Relaxed structures from a DFT study of randomly placed Ag atoms on Mo sites in Mo (Im-3m); 3.0 per 100 lattice sites

They can include metastable forms, forms that only their symmetry keeps from distorting, and reference structures, such as a clean host or a free molecule. Many lattices were held, and may come from another functional. Learned potentials proposed many of the starting structures, and made any amorphous part.

A periodic cell (6 Ag and 194 Mo atoms), relaxed in PBEsol with the lattice free:
200
Lattice="-3.1304 -6.2528 -12.4983 3.1342 -12.4865 6.2388 -14.0616 -1.5523 4.6751" pbc="T T T"
Mo -4.706 -7.811 -10.93
Mo -6.254 -9.373 -9.388
Mo -3.123 -9.375 -9.373
Mo -6.25 -6.251 -9.375
Mo -3.119 -6.25 -9.382
Mo -1.566 -14.055 -7.816
Mo -7.799 -10.931 -7.774
Mo -4.679 -10.935 -7.82
Mo -1.562 -10.933 -7.831
Mo -14.094 -7.764 -7.795
Mo -10.904 -7.772 -7.814
Mo -7.799 -7.805 -7.817
Mo -4.682 -7.806 -7.822
Mo -1.568 -7.809 -7.808
Mo -4.691 -4.687 -7.813
Mo -6.259 -15.627 -6.251
Mo -3.134 -15.619 -6.259
Mo -12.508 -12.482 -6.25
Mo -9.402 -12.533 -6.289
Mo -6.211 -12.539 -6.288
Mo -3.113 -12.494 -6.253
Mo -15.626 -9.367 -6.251
Mo -3.122 -9.377 -6.253
Mo -12.5 -9.342 -6.292
Mo -9.414 -9.322 -6.275
Mo -6.216 -9.333 -6.297
Mo -6.256 -6.244 -6.251
Mo -3.131 -6.251 -6.25
Mo -12.5 -6.201 -6.243
Mo -9.367 -6.24 -6.245
Mo -7.808 -17.2 -4.718
Mo -4.684 -17.175 -4.694
Mo -1.556 -17.178 -4.699
Mo -10.945 -14.052 -4.712
Mo -4.681 -14.057 -4.702
Mo -1.549 -14.053 -4.693
Mo -14.066 -14.044 -4.695
Mo -7.812 -14.034 -4.702
Mo -14.051 -10.923 -4.69
Mo -10.902 -10.93 -4.693
Ag -7.81 -10.931 -4.705
Mo -4.723 -10.926 -4.684
Mo -1.573 -10.932 -4.697
Mo -14.059 -7.813 -4.702
Mo -10.945 -7.807 -4.705
Mo -7.81 -7.838 -4.692
Mo -4.679 -7.798 -4.697
Mo -1.568 -7.816 -4.693
Mo -7.802 -4.677 -4.696
Mo -4.688 -4.681 -4.688
Mo -1.567 -4.685 -4.699
Mo -12.508 -9.372 -3.154
Mo -9.423 -18.718 -3.108
Mo -6.21 -18.712 -3.101
Mo -12.504 -15.609 -3.15
Mo -9.374 -15.618 -3.105
Mo -6.249 -15.61 -3.143
Mo -3.128 -15.609 -3.136
Mo -0.005 -15.61 -3.136
Mo -12.513 -12.484 -3.143
Mo -9.409 -12.518 -3.104
Mo -6.206 -12.513 -3.109
Mo -3.123 -12.486 -3.139
Mo -0.008 -12.493 -3.136
Mo -3.116 -9.37 -3.138
Mo -9.407 -9.328 -3.098
Mo -6.206 -9.342 -3.109
Mo -12.503 -6.251 -3.114
Mo -3.132 -6.251 -3.128
Mo -15.636 -6.245 -3.137
Mo -9.372 -6.242 -3.132
Mo -6.252 -6.241 -3.128
Mo -6.256 -3.13 -3.132
Mo -3.135 -3.125 -3.123
Mo -14.069 -17.169 -1.583
Mo -10.974 -17.19 -1.608
Mo -7.773 -17.192 -1.612
Mo -4.667 -17.165 -1.569
Mo -4.669 -14.064 -1.572
Mo -1.554 -14.059 -1.58
Mo -14.061 -14.047 -1.576
Mo -10.972 -14.02 -1.609
Mo -7.776 -14.023 -1.608
Mo -14.058 -10.927 -1.574
Mo -10.939 -10.916 -1.567
Mo -7.813 -10.923 -1.621
Mo -1.553 -10.935 -1.576
Mo -14.062 -7.802 -1.587
Mo -10.943 -7.791 -1.577
Mo -7.819 -7.795 -1.566
Mo -4.679 -7.797 -1.574
Mo -1.562 -7.808 -1.574
Mo -14.061 -4.68 -1.573
Mo -10.948 -4.682 -1.592
Mo -7.823 -4.686 -1.584
Mo -4.67 -4.687 -1.572
Mo -1.521 -4.684 -1.567
Mo -1.556 -1.558 -1.56
Mo -4.681 -10.931 -1.528
Mo -3.085 -9.327 -0.051
Mo -12.506 -18.731 -0.013
Mo -12.465 -15.61 -0.015
Ag -9.377 -15.605 -0.01
Mo -6.278 -15.613 -0.018
Mo -3.125 -15.616 -0.007
Mo 0.011 -15.61 -0.009
Mo -12.502 -12.479 -0.015
Mo -9.377 -12.522 -0.006
Mo -6.281 -12.514 -0.044
Mo -3.088 -12.523 -0.048
Mo 0.012 -12.488 -0.011
Mo -12.498 -9.367 -0.023
Mo -9.374 -9.391 -0.013
Mo 0.008 -9.372 -0.007
Mo -6.288 -9.33 -0.042
Mo -9.367 -6.259 -0.02
Mo -0.033 -6.281 0.031
Mo -12.509 -6.247 0.023
Mo -6.241 -6.246 -0.014
Mo -3.129 -6.232 -0.003
Mo -6.221 -3.158 -0.036
Mo -9.407 -3.149 -0.027
Mo -3.126 -3.12 0
Mo -0.032 -3.078 0.027
Mo -10.932 -4.668 1.44
Mo -1.549 -14.054 1.548
Mo -14.056 -10.932 1.546
Mo -10.922 -10.922 1.546
Mo -7.778 -10.916 1.537
Mo -14.097 -7.834 1.512
Mo -10.893 -7.841 1.51
Mo -4.681 -7.843 1.549
Mo -7.762 -4.7 1.511
Mo -14.099 -4.638 1.513
Mo -10.968 -17.209 1.577
Mo -7.765 -17.206 1.575
Mo -10.975 -14.01 1.58
Mo -7.772 -14.015 1.583
Mo -4.673 -14.007 1.557
Mo 1.558 -14.042 1.551
Ag -4.677 -10.919 1.551
Mo -1.596 -10.925 1.556
Mo 1.553 -10.93 1.553
Mo -7.807 -7.79 1.557
Mo -1.559 -7.805 1.56
Mo -4.668 -4.701 1.572
Mo -1.562 -4.683 1.559
Ag -7.811 -1.553 1.563
Mo -4.716 -1.563 1.556
Mo -12.502 -15.6 3.114
Mo -9.366 -15.606 3.067
Mo -6.234 -15.607 3.114
Mo -12.502 -12.46 3.112
Mo -9.375 -12.477 3.114
Mo -6.272 -12.515 3.147
Mo -3.092 -12.531 3.148
Mo 0.008 -12.492 3.116
Mo 0.019 -9.369 3.111
Mo -12.504 -9.322 3.108
Mo -9.381 -9.349 3.105
Ag -12.492 -6.235 3.11
Mo -9.41 -6.196 3.114
Mo -6.258 -6.245 3.104
Mo -3.129 -6.234 3.11
Mo -0.001 -6.244 3.127
Mo -12.46 -3.156 3.114
Ag -9.378 -3.121 3.113
Mo -6.281 -9.332 3.158
Mo -3.085 -9.333 3.159
Mo -6.229 -3.159 3.154
Mo -4.683 -10.919 4.635
Mo -7.815 -14.056 4.668
Mo -4.681 -14.051 4.712
Mo -1.546 -14.054 4.677
Mo -10.926 -14.048 4.675
Mo -10.937 -10.929 4.663
Mo -7.822 -10.912 4.665
Mo -1.546 -10.918 4.681
Mo 1.565 -10.926 4.675
Mo -10.889 -7.833 4.706
Mo -7.814 -7.803 4.67
Mo -4.683 -7.795 4.673
Mo -1.544 -7.803 4.675
Mo -7.766 -4.716 4.699
Mo -10.929 -4.67 4.769
Mo -9.382 -15.6 6.207
Mo -9.382 -12.471 6.226
Mo -6.284 -12.453 6.207
Mo -3.087 -12.454 6.214
Mo 0.013 -12.491 6.237
Mo -12.494 -9.364 6.238
Mo -9.359 -9.364 6.238
Mo -12.507 -6.242 6.199
Mo -6.242 -9.364 6.259
Mo -10.928 -14.04 7.791
Mo -7.828 -13.994 7.755
Mo -10.924 -10.916 7.792
Mo -7.798 -10.906 7.8
Mo -9.388 -12.496 9.345
Mo -10.926 -14.034 10.908

A periodic cell (6 Ag and 194 Mo atoms), relaxed in PBEsol with the lattice free:
200
Lattice="0.0016 -6.2439 -12.4954 -12.4983 -6.2476 3.1273 -6.2487 12.4957 -6.251" pbc="T T T"
Mo -6.246 6.251 -18.715
Mo -7.846 4.654 -17.222
Mo -12.5 0.016 -15.618
Mo -6.273 0.061 -15.647
Mo -12.499 3.128 -15.622
Mo -9.373 3.12 -15.622
Mo -6.241 3.168 -15.623
Ag -6.248 6.251 -15.613
Mo -17.15 -1.588 -14.084
Mo -14.047 -1.554 -14.057
Mo -10.91 -1.554 -14.056
Mo -7.775 -1.561 -14.061
Ag -4.686 -1.551 -14.067
Mo -4.686 1.529 -14.061
Mo -17.15 1.604 -14.096
Mo -14.054 1.57 -14.059
Mo -10.927 1.562 -14.065
Mo -10.947 4.69 -14.061
Mo -7.813 1.562 -14.045
Mo -7.85 4.649 -14.03
Mo -6.279 -3.158 -12.456
Mo -3.088 -3.154 -12.47
Mo -15.618 -3.119 -12.485
Mo -12.509 -3.126 -12.493
Mo -9.38 -3.12 -12.476
Mo -15.66 0.001 -12.504
Mo -12.517 0.008 -12.507
Mo -9.375 0.009 -12.502
Mo -6.275 0.04 -12.469
Mo -3.093 0.042 -12.452
Mo -15.616 3.128 -12.501
Mo -12.494 3.126 -12.5
Mo -9.375 3.12 -12.493
Mo -6.25 3.123 -12.499
Mo -9.374 6.25 -12.496
Mo -6.244 6.249 -12.533
Mo -6.246 9.374 -12.493
Mo -10.97 -4.717 -10.968
Mo -7.78 -4.719 -10.959
Mo -1.592 -4.651 -10.965
Mo -4.675 -1.559 -10.97
Mo -10.976 -1.536 -10.974
Mo -7.781 -1.519 -10.965
Mo -14.091 -7.803 -10.924
Mo -10.947 -7.815 -10.93
Mo -7.811 -7.81 -10.933
Mo -4.691 -7.802 -10.928
Mo -14.061 -4.677 -10.946
Mo -4.685 -4.681 -10.926
Mo -17.152 -1.602 -10.892
Mo -14.062 -1.563 -10.94
Mo -17.145 1.606 -10.902
Mo -14.052 1.56 -10.923
Mo -10.937 1.575 -10.948
Mo -7.82 1.578 -10.895
Mo -4.693 1.575 -10.931
Mo -14.062 4.688 -10.939
Mo -10.937 4.695 -10.945
Mo -7.811 4.693 -10.944
Mo -4.689 4.69 -10.939
Mo -7.809 7.808 -10.926
Mo -12.485 -9.363 -9.372
Mo -9.363 -9.352 -9.374
Mo -12.498 -6.246 -9.372
Mo -9.372 -6.211 -9.369
Mo -6.229 -6.247 -9.375
Mo -3.085 -6.242 -9.373
Mo -15.608 -3.12 -9.363
Mo -12.469 -3.118 -9.365
Ag -9.365 -3.123 -9.367
Mo -6.29 -3.123 -9.36
Mo -3.143 -3.113 -9.364
Mo -9.419 -0.069 -9.404
Mo -15.611 0.006 -9.379
Mo -12.508 0.004 -9.386
Mo -6.212 -0.024 -9.392
Mo -3.122 0.005 -9.359
Mo -15.623 3.133 -9.376
Mo -12.517 3.122 -9.384
Mo -3.12 3.117 -9.375
Mo -9.423 3.16 -9.394
Mo -6.216 3.169 -9.402
Mo -12.502 6.256 -9.378
Mo -9.365 6.263 -9.376
Mo -6.249 6.261 -9.392
Mo -6.251 9.375 -9.373
Mo -10.953 1.531 -7.858
Mo -10.953 4.718 -7.86
Mo -14.052 -7.803 -7.803
Mo -10.934 -7.802 -7.809
Mo -7.818 -7.807 -7.81
Mo -14.06 -4.679 -7.799
Mo -10.971 -4.717 -7.773
Mo -7.776 -4.709 -7.772
Mo -4.688 -4.684 -7.813
Mo -1.599 -4.644 -7.77
Mo -14.07 -1.563 -7.817
Mo -4.679 -1.565 -7.823
Mo -1.562 -1.553 -7.811
Mo -10.972 -1.541 -7.772
Mo -7.775 -1.485 -7.767
Mo -17.188 1.565 -7.811
Mo -14.058 1.563 -7.778
Ag -7.822 1.564 -7.816
Mo -4.722 1.561 -7.81
Mo -17.191 4.693 -7.82
Mo -14.062 4.691 -7.815
Mo -7.771 4.712 -7.848
Mo -4.673 4.687 -7.788
Mo -10.934 7.806 -7.816
Mo -7.797 7.814 -7.808
Mo -9.369 -3.126 -6.282
Mo -15.663 -0.033 -6.283
Mo -12.483 -0.033 -6.284
Mo -3.128 3.121 -6.258
Mo -15.643 3.162 -6.288
Mo -12.417 3.162 -6.29
Mo -12.501 6.255 -6.25
Mo -6.249 6.259 -6.258
Mo -9.378 9.355 -6.259
Mo -6.252 9.368 -6.254
Mo -12.499 -9.401 -6.245
Mo -12.509 -6.262 -6.247
Mo -9.378 -6.252 -6.241
Mo -6.246 -6.247 -6.243
Mo -12.498 -3.128 -6.236
Mo -6.243 -3.122 -6.242
Mo -3.127 -3.112 -6.244
Mo -9.412 -0.021 -6.198
Mo -6.215 -0.015 -6.197
Mo -3.125 0.005 -6.242
Ag -9.376 3.119 -6.243
Mo -6.231 3.165 -6.211
Mo -9.373 6.216 -6.246
Mo -15.621 6.253 -6.248
Mo -10.935 -7.794 -4.686
Mo -14.07 -4.672 -4.682
Mo -10.937 -4.681 -4.677
Mo -7.814 -4.683 -4.68
Mo -4.684 -4.684 -4.689
Mo -10.938 -1.579 -4.673
Mo -7.821 -1.572 -4.676
Mo -4.684 -1.568 -4.68
Mo -1.562 -1.563 -4.688
Mo -14.051 -1.526 -4.691
Mo -11.002 1.51 -4.658
Mo -7.785 1.518 -4.675
Mo -17.15 1.566 -4.683
Ag -14.059 1.573 -4.685
Mo -4.668 1.569 -4.686
Mo -17.186 4.691 -4.693
Mo -14.063 4.652 -4.689
Mo -10.961 4.721 -4.656
Mo -7.772 4.711 -4.66
Mo -14.059 7.795 -4.688
Mo -10.929 7.815 -4.691
Mo -7.814 7.811 -4.692
Mo -4.691 7.809 -4.691
Mo -4.684 4.69 -4.636
Mo -3.089 3.088 -3.166
Mo -12.498 -6.248 -3.129
Mo -9.367 -6.248 -3.118
Mo -12.505 -3.13 -3.115
Mo -9.378 -3.123 -3.136
Mo -6.251 -3.128 -3.124
Mo -3.122 -3.12 -3.121
Mo -15.653 -0.038 -3.095
Mo -12.473 -0.043 -3.081
Mo -9.358 0 -3.107
Mo -6.24 -0.015 -3.111
Mo -3.123 -0.004 -3.122
Mo -9.37 3.122 -3.146
Mo -6.279 3.077 -3.138
Mo -15.654 3.157 -3.092
Mo -12.457 3.159 -3.089
Mo -9.377 6.244 -3.123
Mo -15.616 6.255 -3.132
Mo -14.048 -4.694 -1.566
Mo -10.936 -4.686 -1.558
Mo -7.812 -4.681 -1.554
Mo -14.059 -1.568 -1.557
Mo -10.927 -1.566 -1.552
Mo -7.811 -1.557 -1.558
Mo -4.678 -1.559 -1.557
Mo -1.557 -1.559 -1.569
Mo -14.053 1.576 -1.596
Mo -10.93 1.565 -1.56
Mo -7.82 1.563 -1.571
Mo -4.691 1.591 -1.557
Mo -1.559 1.559 -1.567
Mo -12.498 -6.245 0.015
Mo -12.493 -3.122 0.005
Mo -9.368 -3.125 0.007
Mo -6.243 -3.125 0.001
Mo -15.581 0.04 -0.019
Mo -12.495 -0.009 0.003
Mo -9.372 0 0.001
Mo -6.244 -0.014 -0.004
Mo -3.129 -0.011 -0.001
Mo -10.933 -4.687 1.558

A periodic cell (6 Ag and 194 Mo atoms), relaxed in PBEsol with the lattice free:
200
Lattice="0.0007 12.4873 6.2477 -0.0008 6.2425 -12.4929 -15.6293 -0.0002 -0.0011" pbc="T T T"
Mo -12.502 6.246 -12.484
Mo -9.379 6.241 -12.487
Mo -14.072 7.806 -10.937
Mo -10.941 7.797 -10.93
Mo -7.812 7.798 -10.932
Mo -4.684 7.812 -10.926
Mo -1.566 7.824 -10.923
Mo -9.38 6.243 -9.373
Mo -6.249 6.239 -9.377
Mo -3.127 6.196 -9.37
Mo -15.626 6.25 -9.371
Mo -12.505 6.252 -9.37
Mo -3.124 9.344 -9.385
Mo -12.508 9.367 -9.368
Mo -9.376 9.364 -9.367
Mo -6.249 9.364 -9.369
Mo -0.002 9.362 -9.369
Mo -9.379 12.48 -9.371
Mo -6.264 12.488 -9.361
Mo -15.588 12.453 -9.333
Mo -3.17 12.451 -9.334
Mo -1.563 14.047 -7.851
Mo -14.07 4.678 -7.803
Mo -10.98 4.713 -7.846
Mo -7.783 4.703 -7.841
Mo -4.721 4.716 -7.776
Mo -1.528 4.715 -7.778
Mo -14.064 7.801 -7.813
Mo -10.942 7.804 -7.81
Mo -7.819 7.805 -7.811
Mo -4.691 7.807 -7.807
Mo -1.563 7.808 -7.808
Mo -14.059 10.919 -7.807
Mo -10.939 10.923 -7.803
Mo -7.816 10.925 -7.818
Mo -4.693 10.918 -7.81
Mo -1.567 10.926 -7.798
Mo -14.068 14.042 -7.793
Mo -10.937 14.042 -7.8
Mo -7.808 14.041 -7.808
Mo -4.692 14.042 -7.824
Mo -15.618 6.255 -6.252
Mo -9.385 9.347 -6.253
Mo -3.117 9.36 -6.26
Mo -12.505 12.489 -6.254
Mo -9.381 12.485 -6.256
Mo -15.624 15.609 -6.252
Mo -6.252 15.608 -6.264
Mo -15.611 3.123 -6.246
Mo -12.465 3.126 -6.25
Ag -9.402 3.127 -6.228
Mo -6.296 3.122 -6.241
Mo -3.128 3.134 -6.238
Mo -12.51 6.247 -6.242
Mo -9.376 6.207 -6.248
Mo -6.26 6.253 -6.248
Mo -3.125 6.251 -6.248
Mo -12.497 9.365 -6.244
Mo -6.253 9.354 -6.248
Mo 0 9.366 -6.247
Mo -15.627 12.481 -6.243
Mo -6.259 12.479 -6.221
Mo -3.124 12.489 -6.249
Mo -12.501 15.608 -6.244
Mo -9.385 15.614 -6.236
Mo -3.116 15.615 -6.213
Mo -4.683 14.041 -4.787
Mo -14.068 4.679 -4.685
Mo -7.788 4.712 -4.653
Mo -4.721 4.712 -4.713
Mo -1.524 4.723 -4.711
Mo -14.065 7.8 -4.682
Mo -10.938 7.814 -4.69
Mo -7.815 7.801 -4.684
Mo -4.688 7.796 -4.688
Mo -1.568 7.814 -4.672
Mo -14.069 10.926 -4.687
Mo -10.945 10.93 -4.669
Mo -7.85 10.888 -4.722
Mo -4.649 10.882 -4.725
Mo -1.559 10.925 -4.685
Mo -14.056 14.046 -4.68
Mo -10.946 14.046 -4.685
Mo -1.523 14.007 -4.735
Mo -7.859 14.085 -4.718
Mo -14.054 17.165 -4.678
Mo -10.936 17.164 -4.701
Mo -7.822 17.166 -4.682
Mo -4.725 17.206 -4.718
Mo -1.524 17.208 -4.72
Mo -10.984 4.712 -4.644
Mo -9.364 3.128 -3.161
Mo -12.519 3.125 -3.121
Mo -6.213 3.118 -3.12
Ag -3.121 3.122 -3.118
Mo -0.038 3.122 -3.12
Mo -3.129 6.203 -3.129
Mo -0.001 6.246 -3.135
Mo -12.511 6.254 -3.11
Mo -9.381 6.251 -3.115
Mo -6.249 6.262 -3.12
Mo -12.505 9.366 -3.125
Mo -9.382 9.363 -3.131
Mo -6.253 9.399 -3.117
Mo -3.122 9.361 -3.13
Mo 0.001 9.365 -3.127
Mo -12.493 12.481 -3.141
Mo -9.335 12.482 -3.138
Ag -6.243 12.487 -3.137
Mo -3.162 12.528 -3.119
Mo -0.007 12.481 -3.113
Mo -12.519 15.611 -3.128
Mo -9.367 15.611 -3.086
Mo -6.2 15.567 -3.136
Ag -3.129 15.602 -3.129
Mo -0.046 15.608 -3.125
Mo -14.064 1.573 -1.562
Mo -10.938 1.569 -1.552
Mo -7.818 1.571 -1.553
Mo -14.052 4.677 -1.57
Mo -10.942 4.683 -1.551
Mo -7.826 4.68 -1.561
Mo -14.07 7.799 -1.566
Mo -10.938 7.799 -1.567
Mo -7.808 7.788 -1.569
Mo -4.687 7.807 -1.568
Mo -14.064 10.937 -1.573
Mo -1.562 10.929 -1.569
Mo -10.977 14.014 -1.601
Mo -14.073 14.057 -1.567
Mo -7.811 14.056 -1.564
Mo -4.724 1.525 -1.528
Mo -1.525 1.527 -1.524
Mo -4.733 4.71 -1.535
Mo -1.524 4.72 -1.525
Mo -1.564 7.814 -1.53
Mo -10.946 10.918 -1.52
Mo -7.85 10.881 -1.534
Mo -4.652 10.896 -1.535
Mo -4.692 14.049 -1.463
Mo -1.526 14.011 -1.529
Mo -6.27 0.001 -0.003
Mo -12.501 3.124 0.001
Mo -9.379 3.119 -0.013
Mo -6.254 3.126 0.01
Mo -3.128 3.115 -0.032
Mo 0 3.116 0.013
Mo -15.587 6.221 -0.025
Mo -12.497 6.24 0.004
Mo -9.377 6.238 0.004
Mo -3.165 6.21 -0.032
Mo -6.264 6.253 0.008
Mo -12.529 9.329 -0.032
Mo -9.349 9.332 -0.031
Mo -15.601 9.399 -0.035
Mo -6.251 9.362 0.005
Mo -3.159 9.392 -0.029
Mo -15.626 12.479 0.004
Mo -12.551 12.516 -0.036
Mo -6.252 12.465 -0.036
Mo -3.123 12.487 0.008
Mo -9.342 12.573 -0.034
Mo -4.714 14.022 1.541
Mo -1.532 14 1.532
Mo -14.062 4.678 1.557
Mo -10.941 4.694 1.566
Mo -7.815 4.679 1.557
Mo -4.692 4.678 1.565
Mo -1.561 4.719 1.57
Mo -14.109 7.804 1.568
Mo -10.954 7.844 1.564
Mo -7.802 7.8 1.561
Mo -4.652 7.804 1.554
Ag -1.562 7.798 1.571
Mo -14.024 10.935 1.565
Ag -10.931 10.937 1.554
Mo -7.857 10.926 1.568
Mo -4.705 10.93 1.566
Mo -1.554 10.884 1.555
Mo -10.985 13.976 1.607
Mo -7.775 14.026 1.596
Mo -14.073 14.058 1.554
Mo -12.489 6.241 3.119
Mo -6.252 9.365 3.119
Mo -6.244 12.469 3.118
Mo -3.125 12.536 3.124
Mo -0.004 12.486 3.124
Mo -12.534 9.329 3.151
Mo -9.337 9.33 3.154
Mo -15.6 9.404 3.153
Mo -3.159 9.415 3.172
Mo -12.542 12.508 3.165
Mo -9.345 12.52 3.168
Mo -10.941 10.93 4.645
Mo -14.067 10.931 4.699
Mo -7.808 10.926 4.694
Mo -4.688 10.92 4.688
Mo -1.565 10.925 4.678
Mo -15.616 12.485 6.246
Mo -3.122 12.485 6.245
